Computed values

- thermal atomic layer deposition of molybdenum on molybdenum (110) by alternating exposures to first Mo((CH3)3CN)2(N(CH3)2)2 and then SiH4, doses: 10 Pa for 2 s then 100 Pa for 10 s, with 5 s purges: a mean-field microkinetic model on optB88-vdW//rev-vdW-DF2 (worse than guessing on published processes) (remark: this model missed its lab check; the model has no sink for the precursor's carbon, so any that stays limits growth; saturation is unsure, as dense layers rebuild the surface; no growth of Mo, with solid Si favoured; that may be false, as this functional puts deposition too far uphill) net growth per cycle (GPC) of Mo at 100 °C 0.00 atoms/nm², net growth per cycle (GPC) of Mo at 200 °C 0.00 atoms/nm², net growth per cycle (GPC) of Mo at 300 °C 0.00 atoms/nm², net growth per cycle (GPC) of Mo at 400 °C 0.00 atoms/nm²